{"formula": "ordered Ba0.5Sr0.5F", "sg": "R-3m", "case": "(0001)-plane biaxial strain: +3%, cell clamped out of plane", "xc": "DFT (PBEsol)", "DOS near EF (about ±0.2 eV) [states/eV per atom]": 0.277, "average vF [10⁵ m/s]": 2.620, "E_strained − E_unstrained [meV/atom]": 12.43, "average in-plane stress (tensile positive) [GPa]": 2.249}
{"formula": "Cu3Pt", "sg": "R-3m", "xc": "optB86b-vdW", "DOS near EF (about ±0.2 eV) [states/eV per atom]": 0.413, "average vF [10⁵ m/s]": 6.835}